Computed values

With HSE, we obtain for a Ba–F defect pair (Ba_Hf–F_O) in baddeleyite-type HfO2 (most stable configuration of each charge state) (remark: its two charges lie on unlike sites or axes; a charge isn't stable at this strain; not checked against measurements) a CTL (-1/-3) referenced to the valence band edge, +2% in-plane biaxial strain on (001) of 5.637 eV.